Simulation summary

RbVCl₆ (space group C2/m, No. 12)
functional: r2SCAN
lattice parameter a: 9.873 angstrom
lattice constant b: 7.045 angstrom
lattice parameter c: 8.140 angstrom
crystallographic density Dx: 2.491 g/cc
average nearest-neighbor distance: 2.410 angstrom
cell angle beta (conventional cell): 124.7 deg

TaWS₃Se (space group R3m, No. 160)
functional: r2SCAN+D3(BJ)
electronic density of states near the Fermi level (within about 0.2 eV): 0.408 states/eV per atom

CH₆F₆N₃P (space group R-3m, No. 166)
functional: HSE06+BSE
lowest direct exciton binding energy: 2.123 eV
excitation energy of the lowest-lying bright excitonic state: 5.078 eV
n(589 nm) with excitonic effects: 1.524

AgGaSTe (space group R3m, No. 160)
functional: r2SCAN+D3(BJ)
remark: doubtful
average nearest-neighbor distance: 2.636 angstrom
lattice parameter c: 20.29 angstrom
average distance from the Ag site to its 4 nearest neighbors: 2.614 angstrom

Cr₂HfTaC₂N₂ (space group C2/m, No. 12)
functional: PBEsol
heat of formation: -0.7 eV/atom

NiSc (space group Pm-3m, No. 221)
functional: HISS
electronic density of states near the Fermi level (within about 0.2 eV): 0.455 states/eV per atom
avg. Fermi velocity vF: 8.892 10⁵ m/s

CaW₂O₆ (space group P-31m, No. 162)
functional: r2SCAN
heat of formation: -2.4 eV/atom

MgRh₄In₃ (space group Cmmm, No. 65)
functional: vdW-DF2
electronic density of states near the Fermi level (within about 0.2 eV): 0.200 states/eV per atom

Na2BeSnP2 (space group P3m1)
functional: PBEsol
incompressibility: 42 GPa

YLuTi₂O₆ (space group P-3m1, No. 164)
functional: PBEsol
electronic density of states near the Fermi level (within about 0.2 eV): 0.522 states/eV per atom
spin polarisation near the Fermi level: 40.35 %
max. atomic spin moment ms: 0.182 μB

SrMoO₃ (space group Imma, No. 74)
functional: OFR2
volume: 12 Å^3/atom

Mg2TaS3 (space group P-3m1)
functional: LDA
electronic density of states near the Fermi level (within about 0.2 eV): 0.255 states/eV per atom

Rb₂TaBr₆ (space group Fm-3m, No. 225)
functional: LDA
volume: 29 Å^3/atom

NbRh₇ (space group Fm-3m, No. 225)
functional: AM05
heat of formation: -0.2 eV/atom

CuAl₂S₃I (space group Cm, No. 8)
functional: PBEsol
volume: 22 Å^3/atom

antiperovskite Ca₃SnO, +1.5% uniaxial strain along [111]
functional: PBEsol
theoretical energy gap: 0.0 eV